Calculated properties

- SiMe3Cl adsorbed on AlN(0001), with NH2 on three in four of the top Al atoms and NH3 on the rest, coverage 1.00 per nm², intact: r²SCAN+rVV10 (remark: the slab has an unscreened polarization field) shortest nonbonded distance from adsorbate Cl to surface H 2.82 Å, largest change in Si-Cl bond length on adsorption 0.013 Å
- Ge-doped rutile TiO2 (5 Ge replacing Ti in 8 formula units), one quasi-random cell, stress-free, space group Immm, the ideal rutile cell's axes a ≤ b: LDA (remark: the same calculation in PBEsol on the r2SCAN+rVV10 structure missed its lab check) optical permittivity along a 5.31, optical permittivity along b 5.31, optical permittivity along c 6.07
- water-solvated [YF3(H2O)4] complex, capped octahedral, singlet: B3LYP-D4/C-PCM with no outer waters highest harmonic wavenumber 3839 cm-1
- AsH3/graphene (freestanding), coverage 0.77 per nm², intact: r²SCAN+rVV10 shortest nonbonded distance from adsorbate As to surface C 3.43 Å, largest change in As-H bond length on adsorption 0.002 Å
- near-interface O vacancy in SiO2/4H-SiC(11-20), 4.0 Å into the amorphous SiO2 from interface 2, at a site bonded to 2 Si, Fermi level at the VBM of 4H-SiC, against O2 molecules: HISS (remark: one site in one model; not converged with the cell's size; not checked against measurements) formation energy (charge +2) 3.91 eV, formation energy (charge +1) 5.36 eV
- gas-phase dissociation ZrCl2(OtBu)⁺ → ZrCl(OtBu)⁺ + Cl: ωB97M-V//ωB97X-D3(BJ) (remark: not checked against measurements) dissociation energy at 0 K 4.69 eV
- GaInZnO4 (R3m), Ti_In defect, ordered model, charge +1: GGA-PBEsol (remark: its small supercell probably lowers the symmetry) distance from Ti to O (the 3 nearest O) 1.95 Å, stretching force constant between Ti and O (the 3 nearest O) 4.5 eV/Å², distance from Ti to O (the 4th to 5th nearest O) 2.07 Å, stretching force constant between Ti and O (the 4th to 5th nearest O) 0.5 eV/Å², distance from Ti to O (the 6th nearest O) 2.10 Å, stretching force constant between Ti and O (the 6th nearest O) 0.0 eV/Å²
- e + W(NH3) → NH3+ + W- + e (ion-pair production, gas phase): PBE0-D3(BJ)//ωB97X-D3(BJ) (remark: not checked against measurements) thermochemical threshold energy at 0 K 10.02 eV
- AlH(CH3)2Cl* → Al(CH3)2Cl* + H* on the Al-terminated RuAl(100) surface: harmonic transition-state theory on r²SCAN+rVV10//rev-vdW-DF2 (remark: the same calculation in rev-vdW-DF2 missed its lab check on barriers) log10 of the forward rate constant in s⁻¹ (200 °C) 4.9, log10 of the forward rate constant in s⁻¹ (300 °C) 6.3, log10 of the forward rate constant in s⁻¹ (400 °C) 7.3, log10 of the backward rate constant in s⁻¹ (300 °C, per site at unit coverages) 10.1
- oxygen vacancy in Mo(110)/amorphous Al2O3/Mo(110) capacitor stack, 5.4 Å from the electrode's outer plane at interface 1, in the amorphous Al2O3, at a site bonded to 2 Al, 8.9×10¹³ per cm²: r²SCAN (remark: one site in one model; includes a wider rearrangement of the stack; not checked against measurements) formation energy at the electrode's Fermi level (against O2 molecules) 4.82 eV, scavenging energy to move this site's O into the electrode (negative if favourable) (between the electrode's inner atoms) 4.06 eV, energy to move this site's O to the nearer interface (negative if favourable) 0.30 eV
- defect complex of an oxygen vacancy and an added nitrogen atom near the a-HfO2/a-InGa3Zn2O8 heterointerface, 0.2 Å into the amorphous HfO2 from interface 1: HSE06 (remark: one site in one model; shallow levels aren't counted; the passivant doesn't stay bonded at the defect; includes a wider rearrangement of the stack) stable charge with the Fermi level at the VBM of amorphous InGa3Zn2O8 4 e, stable charge with the Fermi level at the CBM of amorphous InGa3Zn2O8 3 e
- 2-atom Cu cluster on a single sheet of h-BN, lowest form found, unreacted with the surface: GGA-PBEsol (remark: the same calculation in r2SCAN+rVV10 missed its lab check) binding energy per atom against isolated adatoms (positive if bound) 1.21 eV, energy to detach one atom as an isolated adatom 2.42 eV, energy per atom relative to the bulk metal 2.39 eV, binding energy per atom against free atoms (positive if bound) 1.69 eV
- CH3C(CH)O* → CH3C(C)O* + H* on Ni(111): r²SCAN+rVV10//rev-vdW-DF2 (remark: the same calculation in rev-vdW-DF2 missed its lab check) activation barrier from the adsorbed reactant 0.72 eV
- Be-doped antipolar orthorhombic Pbca HfO2 with 6.25% Be on the cation sites and 3.12% charge-compensating O vacancies on the O sites, stress-free, one quasi-random Hf30Be2O62 cell: HSE06 on r²SCAN+rVV10 geometries (remark: not checked against measurements) calculated band gap (counting any defect levels) 5.68 eV
- isolated neutral Sb–Cs diatomic system, lowest electronic state found, relative to the separate atoms: scalar-relativistic r²SCAN (remark: not checked against measurements) interaction energy (2.4 Å apart) 1.559 eV, interaction energy (2.6 Å apart) 0.491 eV, interaction energy (2.8 Å apart) -0.436 eV, interaction energy (3 Å apart) -0.909 eV
- gaseous OMCTS, name: octamethylcyclotetrasiloxane: ωB97M-V//ωB97X-D3(BJ) C 2p share of the orbital emptied by vertical ionization 52 %, O 2p share of the orbital emptied by vertical ionization 32 %, Si 3p share of the orbital emptied by vertical ionization 5 %, H 1s share of the orbital emptied by vertical ionization 4 %, C 2s share of the orbital emptied by vertical ionization 4 %, root-mean-square radius of the orbital emptied by vertical ionization 2.4 Å
- CH3CH* dissociation into CH3* and CH* on Rh(211): optB88-vdW//rev-vdW-DF2 (remark: not checked against measurements) reaction energy (each species adsorbed separately) -0.22 eV
- the reaction RuOF4(g) + 1/3 (CH3)3CNH2(g) → Ru(s) + 2/3 CF2O(g) + 1/3 HCN(g) + 1/3 CO(g) + 1/3 H2(g) + 8/3 HF(g): r²SCAN+rVV10//rev-vdW-DF2 (remark: this method missed its lab check, putting depositions too far uphill) electronic reaction energy -1.63 eV, reaction free energy with each gas at 1 bar (200 °C) -3.83 eV, reaction free energy with each gas at 1 bar (300 °C) -4.25 eV, reaction free energy with each gas at 1 bar (400 °C) -4.66 eV
- 5.7 HCl/nm² adsorbed on hydroxylated monoclinic HfO2(001) with an initial bridging-OH coverage of 7.6 nm⁻², 1.05 nm² cell: r²SCAN+rVV10 (remark: a rebuilt layer, which a real surface needn't reach; from a provisional projection) mean H-O ICOHP (added H bonded to 1 O) -8.96 eV, mean H-O bond order ICOBI (added H bonded to 1 O) 0.73
- am-In2O3, O atom (bonded to 4 In; 3.63 Å from the defect) at an O vacancy holding two H (charge +2; as one H on metal and a hydroxyl; the missing O was bonded to 4 In; nearest metals In at 2.0 Å, In at 2.3 Å, In at 2.4 Å, In at 3.0 Å and In at 3.7 Å): r²SCAN (remark: such values missed their lab check; a learned potential made the glass) quadrupole coupling C_Q of ¹⁷O 1.62 MHz, field-gradient asymmetry η 0.31
- the reaction SiH2F2* → SiH2F* + F* on Si-terminated C49-TiSi2(021) (axes a < c < b): harmonic transition-state theory on optB88-vdW//rev-vdW-DF2 (remark: the same calculation in rev-vdW-DF2 missed its lab check on barriers) log10 of the forward rate constant in s⁻¹ (200 °C) 4.9, log10 of the forward rate constant in s⁻¹ (300 °C) 6.1, log10 of the forward rate constant in s⁻¹ (400 °C) 6.9, log10 of the backward rate constant in s⁻¹ (300 °C, per site at unit coverages) 1.4, log10 of the reaction probability per collision from the gas (300 °C) -8.2
- LaRhIn2 (Cmcm), r2SCAN structure, axes a < c < b: GGA-PBEsol ballistic conductance per area (across the (001) plane) 0.411 ×10¹⁵ S/m², ballistic conductance per area (across the (100) plane) 0.358 ×10¹⁵ S/m², ballistic conductance per area (across the (010) plane) 0.352 ×10¹⁵ S/m², ballistic conductance per area (across the (110) plane) 0.372 ×10¹⁵ S/m², ballistic conductance per area (across the (101) plane) 0.379 ×10¹⁵ S/m², ballistic conductance per area (across the (011) plane) 0.409 ×10¹⁵ S/m²
- Al vacancy on Al/Mo-terminated A15 Mo3Al(100), ideal cut, lowest-energy termination: RPBE + transition-state theory with r²SCAN vibrations (remark: the same calculation in r2SCAN missed its lab check on pure metals' adatoms; a lower path may exist; this ideal face wouldn't be stable in equilibrium) log10 of the defect's own diffusion coefficient in cm²/s at 300 °C (along the slower of two perpendicular surface axes) -29.4, log10 of the surface mass-transport diffusivity δD in cm³/s at 100 °C (along the slower of two perpendicular surface axes, stoichiometric crystal) -81.7, log10 of the surface mass-transport diffusivity δD in cm³/s at 300 °C (along the slower of two perpendicular surface axes, stoichiometric crystal) -55.8, log10 of the surface mass-transport diffusivity δD in cm³/s at 400 °C (along the slower of two perpendicular surface axes, stoichiometric crystal) -48.6
- Sc-substituted SrHfO3 perovskite (2 Sc replacing Hf, 1 O vacancy, 8-f.u. cell), lowest arrangement found, stress-free, space group Pm, pseudocubic axes a ≤ b ≤ c: GGA-PBEsol (remark: not checked against measurements) lattice constant a 4.060 Å, lattice constant b 4.065 Å, lattice constant c 4.072 Å, volume per formula unit 67.19 Å³, mean bond angle at the anions that join octahedra 156.8 degrees, largest deviation of a cell angle from 90° 0.3 degrees
- single-atom F adsorbate on the mixed Al+Co termination of CoAl(110): optB88-vdW//rev-vdW-DF2 (remark: the same calculation in rev-vdW-DF2 missed its lab check) adsorption energy (negative if bound) -4.76 eV, formation energy (against HF(g) and H2(g)) -0.97 eV
- formation of [Sb(C2H3O2)(OH)3]⁻ and H2O from [Sb(OH)4]⁻ and C2H4O2 in aqueous media, ligand, in any protonation state: acetate: ωB97M-V/C-PCM//B3LYP-D4 with no outer waters (remark: not checked against measurements, and ωB97M-V/SMD's mean absolute error on binding constants is 8.1 log units) log10 of the equilibrium constant at 25 °C 7.7
- a-In–Ga–Zn–O with cation ratio In:Ga:Zn = 2:1:2, Zn atom (bonded to 4 O; 3.57 Å from the defect) at an O vacancy (charge +2; the missing O was bonded to 1 In and 2 Ga; nearest metals Ga at 2.6 Å, In at 2.7 Å, Ga at 2.8 Å, Zn at 3.3 Å and Ga at 3.3 Å): HSE06 on r²SCAN geometries (remark: such values missed their lab check; a learned potential made the glass) quadrupole coupling C_Q of ⁶⁷Zn -11.2 MHz
- isolated neutral Cu–Ga diatomic system, lowest electronic state found, relative to the separate atoms: scalar-relativistic CCSD(T) (remark: not checked against measurements) interaction energy (1.6 Å apart) 3.763 eV, interaction energy (1.8 Å apart) -0.054 eV, interaction energy (2 Å apart) -1.587 eV
- a (101) superlattice of rutile TiO2 and SiO2, 2 and 2 cation planes in turn, stress-free, space group P21/c, the ideal rutile cell's axes, single domain at 0 K and fixed strain: LDA (remark: the same calculation in r2SCAN+rVV10 missed its lab check; undoped rutile TiO2 comes out much too soft) mean static permittivity 28.1, static permittivity normal to the layers 22.2, static permittivity along a 26.4, static permittivity along b 36.8, static permittivity along c 20.9
- reaction of the F⁻ anion with the silicon nitride model compound SiF3-NHSiH3 to break the Si–N bond under aqueous conditions, 1 further explicit water, etchant at 1 mol/L, associative path: PBE0-D3(BJ)/SMD//B3LYP-D4 (remark: this method missed its lab check; the change with temperature is unreliable; another path, with a much lower barrier, may be taken instead; with so few waters the separated reactants lie too high, so the etchant seems too reactive; ωB97M-V's Si-N barriers are far below those from measured etch rates) log10 of the Eyring rate per bond in s⁻¹ (80 °C, 1 mol/L of etchant) 2.7
- tetragonal Hf0.5Zr0.5O2 (P42/nmc), clamped to the polar phase's (001) plane at 0% biaxial strain, in its own lowest orientation, one quasi-random Hf16Zr16O64 cell: r²SCAN+rVV10 (remark: this method missed its lab check) energy relative to the polar Pca21 film 58.8 meV per formula unit
- interstitial H in amorphous In-Ga-Zn oxide (In:Ga:Zn = 1:4:1), mean over sites: HSE06 (relaxed in HSE06) (remark: a learned potential made the glass; not checked against measurements; the RPA puts such levels lower in energy; some of its traps are shallow in r2SCAN, and may ionise in a larger cell) transition level below conduction band (+1/-1) -0.31 eV, transition level below conduction band (+1/-1, after any downhill hop at each charge) -0.33 eV